Simulation summary

formula; space group; case; functional; remark; result
monoclinic Ca4SmO(BO3)3; Cm; -; DFT-r2SCAN; signs depend on the cell's orientation; "Pockels coefficient (r42) -1.73 pm/V; Pockels coefficient (r62) -1.27 pm/V; Pockels coefficient (r31) 1.16 pm/V; Pockels coefficient (r33) 1.11 pm/V; Pockels coefficient (r21) -1.10 pm/V; Pockels coefficient (r53) 0.93 pm/V"
rhombohedral lanthanum cerium yttrium nitride (La4Ce3YN8); R-3m; -; DFT-r2SCAN; -; "rms displacement at 298 K (La, c) 0.071 Å; rms displacement at 298 K (La, perpendicular to c) 0.069 Å; rms displacement at 298 K (Ce, c) 0.065 Å; rms displacement at 298 K (Ce, perpendicular to c) 0.065 Å; rms displacement at 298 K (Y, c) 0.068 Å; rms displacement at 298 K (Y, perpendicular to c) 0.069 Å"
cubic SiN2; Pa-3; electrons; r2SCAN + SOC; -; "Seebeck coefficient at 900 K (doping 1e+18 per cm³) -788 μV/K; Seebeck coefficient at 900 K (doping 1e+19 per cm³) -590 μV/K; Seebeck coefficient at 900 K (doping 1e+20 per cm³) -393 μV/K; Seebeck coefficient at 900 K (doping 1e+21 per cm³) -205 μV/K"
MgBe2N2; P-3m1; holes; r2SCAN + SOC; -; "Seebeck coefficient at 600 K (doping 1e+18 per cm³) 695 μV/K; Seebeck coefficient at 600 K (doping 1e+19 per cm³) 497 μV/K; Seebeck coefficient at 600 K (doping 1e+20 per cm³) 301 μV/K; Seebeck coefficient at 600 K (doping 1e+21 per cm³) 127 μV/K"